Simulation summary

## gamma′-trinickel aluminide
WC results
remark: doubtful: the smearing may have much effect on the result
net magnetization: 0.10 Bohr magnetons per atom
experiment: saturation moment per atom 0.0575 μB (L12)

## Ir3Mn (Pm-3m)
PBEsol results
net magnetization: 0.50 Bohr magnetons per atom

## plutonium(III) iodide, two-dimensional crystal
HSE12 results
net magnetization: 1.25 Bohr magnetons per atom

## VTiHf2O8 (Pmm2), under 4.5 GPa pressure
LDA+U results
net magnetization: 0.08 Bohr magnetons per atom

## GaNiKF6 (P312), parallel spin alignment
LDA results
net magnetization: 0.22 Bohr magnetons per atom

## C4H12Br4FeAs (F-43m), under 2 GPa pressure
LDA results
net magnetization: 0.23 Bohr magnetons per atom

## FeCs2BrF6 (I4/mmm), moments aligned ferromagnetically
LDA+U results
net magnetization: 0.50 Bohr magnetons per atom

## GaMnNbC (P-6m2)
PBEsol results
net magnetization: 0.20 Bohr magnetons per atom

## Pt8Co2MnFe (P-31m)
r2SCAN+rVV10 results
net magnetization: 1.15 Bohr magnetons per atom

## Pt7Ni4 (P-1)
TM results
net magnetization: 0.51 Bohr magnetons per atom

## Co4Ir2MoTa (Cmmm), uniaxial [001] strain of +1.5%
PBEsol results
net magnetization: 0.11 Bohr magnetons per atom

## InZnCo2Ir2Hf2 (P-4m2)
WC results
net magnetization: 0.14 Bohr magnetons per atom

## Ir3FeMn4 (I4/mmm)
rev-vdW-DF2 results
net magnetization: 1.84 Bohr magnetons per atom

## Ag3MnTi4 (P4/mmm)
r2SCAN+rVV10 results
net magnetization: 0.30 Bohr magnetons per atom

## Mn3GeSn2 (P6/mmm), spins alternating (0001) planes
PBEsol+SOC results
net magnetization: 0.00 Bohr magnetons per atom

## MnIn3Mg2S8 (R-3m), under 0.5 GPa pressure
PBEsol results
net magnetization: 0.29 Bohr magnetons per atom